Computed values

Ga2Ru4MgSc in P4/mmm | r2SCAN + spin-orbit coupling | magnetic anisotropy energy density: -0.39 MJ/m³ | magnetic anisotropy energy (MAE): -0.071 meV per magnetic atom
B-tantalum pentoxide, palladium atom occupying a tantalum lattice site (Pd_Ta), optimal growth conditions for forming the defect | r2SCAN with HSE06 band edges | formation energy at the VBM for charge state +1: 2.28 eV | formation energy at the VBM for charge state 0: 3.17 eV | formation energy at the VBM for charge state -1: 4.48 eV | formation energy at the VBM for charge state -2: 7.25 eV | formation energy at the VBM for charge state -3: 10.34 eV | formation energy at the VBM for charge state -4: 14.85 eV